First-principles data

Compound  Case  Functional  Remark  Bader charge QB (reacting O, TS) [e]  Bader charge QB (reacting H, TS) [e]  Bader charge QB (reacting In, TS) [e]  Bader charge QB (reacting C, TS) [e]
α-cristobalite SiO2(101) with 4.9 single silanols per nm²  reaction Sn-O-H* + InMe3 → Sn-O-InMe2* + CH4 (next cycle's ligand exchange; following O-H* + SnCl4 → O-SnCl3* + HCl and then O-SnCl3* + H2O → O-SnCl2(OH)* + HCl and then O-SnCl2(OH)* + H2O → O-SnCl(OH)2* + HCl and then O-SnCl(OH)2* + H2O → O-Sn(OH)3* + HCl; the grafted Sn is bonded to one O and one OH of the surface), 1.63 nm² cell  r²SCAN+rVV10  other bonds change too; the starting surface has a lower form; charges from the smooth valence density  -1.23  0.47  1.32  -0.46